According to r²SCAN, CaMgRh2Si2 (P-3m1) has a near-Fermi-level density of states (DOS, window half-width ≈ 0.2 eV) of 0.541 states/eV per atom.